Calculated properties

With PBEsol, we obtain for YMn2GeSi [I4mm, no. 107] an electronic DOS in a window of about ±0.2 eV centered on the Fermi energy of 0.566 states/eV per atom, a spin polarization around the Fermi energy of -17.06 % and a largest atomic spin magnetic moment of 1.859 μ_B.